LAK on r2SCAN geometries predicts that 3C-SiC:Cd (F-43m, [Cd] = 1.5×10²¹ cm⁻³, 3.12% of C sites) (periodic array of neutral dopants, at the undoped r2SCAN lattice, no spin-orbit coupling) (remark: not checked against measurements; its carriers are neither clearly free nor bound) has a VBM shift upon doping, with host-core alignment of -0.253 eV, an unfolded spectral weight of the valence band maximum of 83 %, a percentage contribution of cadmium to the valence band maximum (VBM) of 1.1 % and a VBM spin splitting (minority − majority) of 0.050 eV.
PBEsol on HSE06 geometries predicts that a B_Si-S_C pair in 4H-SiC (P63mc) (4H polytype, charge 0, spin 1/2, on the hexagonal site of C and the hexagonal site of Si, about Cs symmetry, nucleus: Si with 4 C at 1.88 to 1.90 Å, 2.83 Å from the atom with the most spin) (remark: the cell is far too small for this state; sensitive to the k-mesh) has a site spin magnetisation (Voronoi-cell integration) of 0.039 electrons.
r2SCAN predicts that a C_S-C_S pair in tungstenite (WS2) (P63/mmc) (2H polytype, at the measured lattice, charge 0, D3h symmetry, local vibrational mode: the 3rd highest of 5, shared by the defect's C and C, 2-fold degenerate) has a proportion of the vibrational mode's kinetic energy carried by one atom of the defect's carbon pair of 0.50 and a mode kinetic energy fraction on the second of the defect's two C atoms of 0.49.
HISS predicts that O interstitial near the interface of SiO2 and Si0.75Ge0.25(110) strained to Si (3.3 Å into the amorphous SiO2 from interface 1, bonded to 2 Si at charge 0, bonded to 2 Si at charge -2) (remark: one site in one model; shallow levels aren't counted; its rebonding leaves an atom further out short of a bond) has a stable charge state at the VBM of Si0.75Ge0.25 of 0.00 e and a thermodynamically stable charge state at E_F = E_CBM in Si0.75Ge0.25 of -1 e.
LAK on r2SCAN geometries predicts that an O atom (bonded to 2 Ga and 1 Zn; to 3 Ga without the defect; 2.97 Å from the defect) at interstitial H (charge -1; as a hydroxyl; nearest metals Ga at 2.5 Å, Ga at 2.5 Å, Ga at 2.7 Å, Ga at 2.9 Å and Zn at 2.9 Å) in amorphous oxide with a metal composition of In:Ga:Zn = 1:4:1 (remark: such values missed their lab check; a learned potential made the glass; metals trap two of the electrons, and in HSE06 such forms are almost never as stable as charge +1; includes a lasting rearrangement of the glass) has a ¹⁷O QCC (C_Q) of 6.56 MHz.
r2SCAN predicts that Cl1 Na1 (Fm-3m) (in shear on (001) along [110], other stresses relaxed) (remark: not checked against measurements) has an engineering shear strain at peak shear stress of 31.5 %.
ωB97M-V/SMD//B3LYP-D4 predicts that the breaking of the Al-P bond in a cluster model of AlP, AlCl2(H2O)-PH2, on reaction with OH⁻ in the aqueous phase (3 further explicit waters, etchant at 1 mol/L, hydrolysis) (remark: this method missed its lab check; includes the metal's uptake of water; the metal may hold too few waters) has a free energy of the pre-reaction complex with respect to the isolated reactants at 25 °C of -77.6 kJ/mol, a free-energy level of the transition state relative to the separated reactants, Al-P bond scission with H transfer, 25 °C of -31.5 kJ/mol and a ΔG of the product complex vs. separated reactants (25 °C) of -157.3 kJ/mol.
transition-state theory on RPBE//r2SCAN+rVV10 predicts that the etch step (*N)2SiF2 + HCl(g) → (*N)SiClF2 + *NH (HCl breaking the Si-N back bond; once the site has reacted with 1 HF; the site also has a dative bond to *NH2) on β-Si3N4(0001) slab covered with 6.0 F/nm² and 6.0 NH/nm² (1.50 nm² cell) (remark: r2SCAN+rVV10 missed its lab check on barriers) has a log10 of the forward rate per vacant site (s⁻¹) from the gas at a reactant partial pressure of 1 Torr and 25 °C of -46.5, a log10 of the forward rate per vacant site (s⁻¹) from the gas at a reactant partial pressure of 1 Torr and 250 °C of -25.7 and a log10 of the forward rate per vacant site (s⁻¹) from the gas at a reactant partial pressure of 1 Torr and 600 °C of -14.6.
transition-state theory on r2SCAN+rVV10 predicts that one N2 molecule in Si2N2O in non-crystalline form (at one cell's bottleneck, in a ring of 7 Si, 5 N and 2 O atoms, centred 1.54 Å from the nearest atom of the undisturbed glass, closest contact N to O 2.27 Å) (remark: not checked against measurements; a learned potential made the glass; for the intact gas, which may also react with the glass; uncertain by an order of magnitude or more; a real film may be far more permeable) has a log_10 of the 25 °C dilute-gas permeability through that cell, expressed in mol s⁻¹ m⁻¹ Pa⁻¹ of -90.7, a log_10 of the 200 °C dilute-gas permeability through that cell, expressed in mol s⁻¹ m⁻¹ Pa⁻¹ of -62.9, a log_10 of the 400 °C dilute-gas permeability through that cell, expressed in mol s⁻¹ m⁻¹ Pa⁻¹ of -48.7 and a log_10 of the 900 °C dilute-gas permeability through that cell, expressed in mol s⁻¹ m⁻¹ Pa⁻¹ of -34.3.
optB88-vdW//rev-vdW-DF2 gives MoOCl4* → MoCl4* + O* on Si-terminated Mo3Si(110) with 8.9 Si/nm² preadsorbed (1.35 nm² cell) (remark: the same calculation in rev-vdW-DF2 missed its lab check on clean surfaces' barriers; the surface itself rearranges; only an estimate, as no saddle converged) an apparent activation barrier, referenced to the gas-phase reactant of -0.89 eV.
r2SCAN predicts that an O atom (bonded to 2 In and 2 Zn; 3.42 Å from the defect) at an O vacancy holding two H (charge 0; as two H on metals; the missing O was bonded to 3 In and 1 Ga; nearest metals Ga at 1.9 Å, In at 2.3 Å, In at 2.4 Å, In at 2.8 Å and Zn at 3.3 Å) in amorphous InGaZnO4 of low density (5.53 g/cm³) (remark: not checked against measurements; a learned potential made the glass; includes a lasting rearrangement of the glass; with the core hole its sign may differ) has an initial-state O 1s core-level shift (CLS) from the mean O binding energy in the defect-free film of -0.16 eV and an O 1s binding energy shift without final-state effects, relative to the same atom in the absence of the defect of 0.19 eV.
HSE06 on r2SCAN geometries predicts that an In atom (bonded to 6 O; to 5 O without the defect; 3.83 Å from the defect) at an O vacancy (charge +2; the missing O was bonded to 1 In and 2 Ga; nearest metals In at 2.0 Å, Ga at 2.3 Å, Ga at 2.5 Å, Ga at 3.5 Å and Ga at 3.7 Å) in amorphous In-Ga-Zn oxide (In:Ga:Zn = 2:3:1) (remark: such values missed their lab check, which had only other elements; a learned potential made the glass; includes a lasting rearrangement of the glass) has a ¹¹⁵In quadrupolar coupling constant C_Q of -232 MHz.
r2SCAN gives a C_As-Li_i pair in cubic GaAs (charge 0, atom: Li with 1 C at 2.21 Å, 3 As at 2.49 Å and 6 Ga at 2.62 to 2.95 Å, part of the defect) a Li Bader charge q (ground state) of 0.83 e.
RPBE predicts that diffusion of the pair of substitutional Sn and a vacancy on Cu sites in bulk θ-CuAl2 (remark: not checked against measurements; the defect's lowest form includes an antisite, and might come apart; a path might leave an antisite behind) has a migration energy barrier of 1.18 eV.
DD-r2SCAN + one-dimensional multiphonon theory with HSE06 coupling predicts that a Cr_Ti center in tetragonal SrTiO3 (I4/mcm) (net spin 1 μB at charge +1 and 2 μB at charge 0) (remark: the carrier changes its orbital on the way; depends on the cell's size; may include a distortion of the host itself; other routes probably dominate; such values missed their lab check badly, and real capture can be far faster) has an electron-capture cross section of the +1 charge state at 300 K, direct multiphonon process of 4.3e-21 cm².
r2SCAN+rVV10 predicts that an NbOI2-type monolayer of NbOI2 (at +4% biaxial strain, relaxed from a polar start) (remark: not checked against measurements) has a periodicity along the metal-oxygen chain axis of 4.050 angstrom, a lattice parameter along the halogen-bridged axis of 7.812 angstrom, an out-of-plane distance Δz between the two surface atomic planes of 4.49 angstrom, a dimerization amplitude Δd, long minus short M–M distance across the halogen bridges of 1.306 angstrom, a 2D polarisation P_∥ parallel to the layer of 202 pC/m and an effective charge per metal atom averaged over the polar displacement of 8.2 e.